monoclinic zirconium dioxide in P21/c, No. 14, Ge substitutional on Zr (Ge_Zr), neutral
functional: HSE06
shortest Ge–O interatomic distance: 1.87 Å
Ge–O stretching force constant for the nearest O atom: 7.7 eV/Å²
separation of germanium from its 2nd nearest neighbouring oxygen atom: 1.88 Å
Ge–O stretching force constant for the 2nd nearest O atom: 6.4 eV/Å²
interatomic distance r(Ge–O) to the 3rd closest O atom: 1.93 Å
Ge–O bond-stretching force constant k (3rd closest O atom): 5.0 eV/Å²

amorphous In-Zn oxide (In:Zn = 1:5), O atom (bonded to 2 In and 1 Zn; 2.64 Å from the defect) at interstitial H (charge -1; as H on metal; nearest metals Zn at 1.7 Å, Zn at 1.7 Å, Zn at 2.6 Å, In at 2.6 Å and In at 3.3 Å)
functional: HSE06 on r2SCAN geometries
remark: such values missed their lab check; a learned potential made the glass; usually not the lowest form at this charge; the sign means little, as η is near 1
electric quadrupole coupling constant C_Q of the O-17 nucleus: -5.03 MHz

corundum-type gallium(III) oxide, Pd interstitial defect (Pd_i)
functional: r2SCAN with HSE06 band edges
remark: a further charge may be stable; a lower state may be missing
highest stable charge q: 4 e
lowest value of q among the stable charge states: 0.00 e

transition state of the gas-phase protolysis Sn(N(CH3)2)4 + N2H4 → Sn(N(CH3)2)3(NH2NH) + HN(CH3)2, singlet path
functional: ωB97X-D3(BJ)
r_Sn–N (breaking bond): 2.20 Å
Mayer bond order of the breaking Sn–N bond: 0.55
r_H–N (breaking bond): 1.35 Å
Mayer bond order of the breaking H–N bond: 0.43
forming Sn–N bond length: 2.25 Å
BO_Mayer(Sn–N) of the forming bond: 0.71

gallium nitride in P63mc, No. 186, cleavage along a (10-10) plane decorated with H interstitials, wurtzite structure, 6.04 H per nm² or 1 per primitive cell of the plane, neutral cell, cut between atomic planes 1.84 Å apart, with Ga and N outermost on both sides
functional: r2SCAN
remark: not checked against measurements; the guests shear the closed cell, which makes the changes in the works too low
change in relaxed cleavage energy per hydrogen atom (energy of segregation from the crystal to the cleaved surface, negative means embrittlement): -2.95 eV
relative change in relaxed work of separation with respect to the pure crystal: -77.0 %
relaxed work of separation W_sep (both surfaces combined): 0.851 J m-2

α-cristobalite SiO2(101) slab bearing 4.9 single silanols (≡Si-OH) per square nanometer of surface, band of the symmetric C-H stretch of CH2 bonded to C and O (3 modes per cell) at the reacting site after the step O-H* + Hf(OEt)4 → O-Hf(OEt)3* + EtOH, 1.6 nm² cell
functional: r2SCAN+rVV10
remark: such values missed their lab check in r2SCAN+rVV10; the product may have lower forms
harmonic vibrational frequency of the band's lowest mode: 2979 cm^-1
maximum harmonic wavenumber among the band's modes: 2983 cm^-1

ethanethiol adsorbed on clean Nb(110), coverage 0.81 per nm², intact
functional: r2SCAN+rVV10
remark: at best metastable, as a reacted form is lower in r2SCAN+rVV10
net charge of the adsorbed species by Bader partitioning: -0.35 e
change in work function on adsorption (ΔΦ): -0.78 eV

(0001) face of wurtzite-structure ZnO after hydroxylation, carrying 5.6 OH bridges per nm², C atom (in C6H16NSi; bonded to 3 H and C; one of 4 alike) of reacted SiH3(NiPr2) (split into C6H16NSi (on O) and H (on Zn)), coverage 0.92 per nm²
functional: HSE06 ΔSCF on r2SCAN+rVV10 geometries
remark: its lab check passed, but had no case like this; the slab has an unscreened polarization field; the slab's own field lowers the top's lines by roughly 0.2 eV against the substrate's; other products may be lower
EB(C 1s) (adsorbate-free surface E_vac = 0, calibrated to one experimental line): 288.45 eV